Simulation summary

| Compound | Space group | System | Functional | Result |
|---|---|---|---|---|
| In2GaP3 | I-4m2 | at 1 GPa | DFT-r2SCAN | unit-cell edge length a 4.041 angstrom; c-axis lattice parameter 17.27 angstrom; density 4.619 g/cm3; ⟨dNN⟩ 2.458 angstrom; min. P–1NN distance 2.393 angstrom; distance from phosphorus to the furthest atom in its first coordination sphere 2.530 angstrom |
| SiSn | P-6m2 | +1.6% biaxial strain in the (0001) plane | DFT-HSE06 | unit-cell edge length a 4.294 angstrom; c-axis lattice parameter 6.946 angstrom; density 4.395 g/cm3; ⟨dNN⟩ 2.500 angstrom; min. Si–1NN distance 2.374 angstrom; distance from silicon to the furthest atom in its first coordination sphere 2.626 angstrom |